| Compound | Symmetry | Theory | Remark | Net magnetic moment [μB/atom] |
|---|---|---|---|---|
| FeCoMn<sub>2</sub> | F-43m | GGA-PBE | - | 1.7 |
| Ru<sub>2</sub>CoNi | Pmmm | GGA-PBEsol | doubtful | 0.3 |